ordered GaSe$_{0.75}$S$_{0.25}$ (space group P3m1), biaxially strained by -2% in the (0001) plane | PBE+D3(BJ) | reciprocal of the direction-averaged inverse hole effective mass 0.305 mₑ | strain energy per atom 7.645 meV/atom | average in-plane stress (tensile positive) -2.518 GPa
In$_5$GaAsBi$_5$ (space group Pmm2) | PBE+D3 | volume 29.4 Å³ per atom
RuCo2Ni (space group P4/mmm) | WC (remark: not the ground state) | density of states N(E) averaged over approximately E$_F$ ± 0.2 eV 1.381 states/eV per atom | average v$_F$ 2.672 10⁵ m/s | spin polarization near the Fermi level -34.09 % | maximum local spin moment 1.283 Bohr magnetons
NbVN$_2$ (space group Pmm2), -1.5% strain applied along the [100] axis | PBE | density of states N(E) averaged over approximately E$_F$ ± 0.4 eV 0.181 states/eV per atom
SnReS$_3$Se (space group P3m1) | PBE+D3(BJ) | volume 20.3 Å³ per atom
PtCoSi$_2$ (space group Pmc2$_1$), -1.2% strain applied along the [100] axis | LDA | volume 12.8 Å³ per atom
Sb2SSeTe, freestanding sheet, isotropic in-plane strain of +3% | LDA (remark: doubtful) | E$_{vac}$ − E$_{CBM}$ 4.73 eV
Au4InSb (space group C2) | PBEsol | volume 20.5 Å³ per atom
CuInO2 (space group P3m1) | PBEsol | theoretical density 6.411 g cm⁻³ | nearest-neighbor distance averaged over all atoms 2.060 angstrom | unit cell dimension a 3.430 angstrom | unit-cell parameter c 5.349 angstrom | average nearest-neighbor distance at the 4-coordinate In site 2.122 angstrom
In$_2$GaSe$_2$S, ultrathin sheet, -0.75% uniaxial strain along the shortest lattice vector | HSE06@PBE | theoretical minimum direct band gap 2.437 eV
ordered In$_{0.5}$Sc$_{0.25}$Al$_{0.25}$N (space group Pm), biaxially strained by +2% in the (100) plane | PET-OMAD-S (machine-learned potential) | volume 14.2 Å³ per atom
PdS (space group Fm$\bar{3}$m) | MACE-MPA-0 (machine-learned potential) | bulk modulus 113 GPa
cubic Laves phase ZrFe$_2$ | RPBE | density of states N(E) averaged over approximately E$_F$ ± 0.2 eV 0.771 states/eV per atom | spin polarization near the Fermi level -18.43 % | maximum local spin moment 1.822 Bohr magnetons; vs measured: ordered moment 1.56 μB (MgCu2 type, for Fe)
WMo$_2$S$_4$TeSe, ultrathin sheet | MS2 | theoretical minimum direct band gap 1.679 eV
HfGeSn$_2$O$_8$ (space group Pmm2) | rVV10 | volume 11.6 Å³ per atom
Al$_3$As$_2$Sb (space group P3m1), biaxially strained by +1.5% in the (10$\bar{1}$0) plane | r2SCAN+rVV10 | electron effective mass m* 0.34 mₑ
WNbS3Se, sheet, +0.75% uniaxial strain in its plane, at right angles to a shortest lattice vector | PBE | density of states N(E) averaged over approximately E$_F$ ± 0.2 eV 0.513 states/eV per atom | strain energy per atom 0.446 meV/atom | in-plane uniaxial stress (+ tensile, − compressive) 0.806 N/m
GeSi$_2$O$_6$ (space group C222), -2.25% strain applied along the [001] axis | PBEsol | strain energy per atom 1.778 meV/atom | axial stress under uniaxial loading (tensile positive) -1.658 GPa
HfSnS$_2$Te$_2$, ultrathin sheet, +1.5% in-plane uniaxial strain perpendicular to the shortest lattice vector | PBEsol (remark: doubtful) | WF 5.43 eV
Hf$_3$S$_5$Se, ultrathin sheet, biaxial in-plane strain ε = -0.75% | HSE06 | theoretical minimum direct band gap 2.545 eV
YTaO$_4$ (space group P$\bar{4}$m2) | LDA | frequency of the lowest Γ-point optical mode (negative values denote imaginary frequencies) -151.6 1/cm | ⟨ε$_∞$⟩ 5.960 | n$_∞$ (orientational average) 2.441 | signed birefringence (n$_ε$ − n$_ω$) -0.253
Nb$_4$CN$_3$ (space group P$\bar{3}$m1), +1.5% strain applied along the [0001] axis | SevenNet-0 (machine-learned potential) | volume 11.4 Å³ per atom
Ba2ZrTiO6 (space group P4/mmm) | RPBE | electron effective mass m* 0.65 mₑ
InAlN2 (space group R3m) | LDA | theoretical minimum direct band gap 0.834 eV; vs measured: Al0.5In0.5N (alloy, wurtzite, P63mc): optical gap 2.56 eV (film, sputtered on sapphire, degenerate n-type 10^20-10^21 cm-3, Burstein-Moss shifted)